{"formula": "ScPb2PS6", "sg": "No. 225", "case": "under an applied pressure of 2 GPa", "xc": "PBEsol", "atomic volume [Å³ per atom]": 20}
{"formula": "Sc2InGa3N6", "sg": "No. 6", "case": "biaxially strained by +1.5% in the (010) plane, cell otherwise fixed", "xc": "PET-OMat-S (machine-learned potential)", "E_strain [meV/atom]": 6.848, "avg. in-plane stress (+ = tension) [GPa]": 6.403}